Simulation summary

At the r2SCAN-L level, Ru2ZnAl3 (Cmmm) shows a DOS near EF (about ±0.2 eV) of 0.362 states/eV per atom.

At the rVV10 level, ordered SnSSe0.5Te0.5 (P3m1) (+1% uniaxial strain along [1-100]) shows a DOS near EF (about ±0.2 eV) of 0.271 states/eV per atom, a strain energy Es of 0.374 meV atom⁻¹ and a uniaxial stress σ (positive in tension) of 0.540 GPa.

According to HISS, LaCu2B2C (I4/mmm) has a DOS near EF (about ±0.2 eV) of 0.197 states/eV per atom.

At the HSE level, VIr (P4/mmm) (on the lattice of VNi) shows a DOS near EF (about ±0.2 eV) of 0.695 states/eV per atom and a mean Fermi speed of 7.347 10⁵ m/s.

At the r2SCAN+D4 level, LaO2 (I4/mmm) (on the lattice of LaN2) shows a DOS near EF (about ±0.2 eV) of 0.248 states/eV per atom and a mean Fermi speed of 8.126 10⁵ m/s.

According to WC, Cu4Si (I4/m) (+1.5% uniaxial strain along [001]) has a DOS near EF (about ±0.2 eV) of 0.266 states/eV per atom.

At the OFR2 level, Hf2Sn (I4/mcm) (on the lattice of Hf2Ge) shows a DOS near EF (about ±0.2 eV) of 0.313 states/eV per atom.

At the GGA-PBEsol level, NbIrTiAl (F-43m) (on the lattice of NbIrCuAl) shows a DOS near EF (about ±0.2 eV) of 1.079 states/eV per atom, a mean Fermi speed of 2.530 10⁵ m/s, a near-EF spin polarization of 3.97 % and a maximum site-projected spin moment of 1.062 μB.

At the LAK level, Pd3Ni3GeSi2 (P-6) shows a DOS near EF (about ±0.2 eV) of 0.267 states/eV per atom.

At the r²SCAN level, NbV2C2 (R-3m) shows a DOS near EF (about ±0.2 eV) of 0.497 states/eV per atom.

According to r2SCAN+SOC, Mo4AlGeC2 (P-6m2) has a DOS near EF (about ±0.2 eV) of 0.542 states/eV per atom.

According to rSCAN, Ag3In (P-6m2) has a DOS near EF (about ±0.2 eV) of 0.245 states/eV per atom.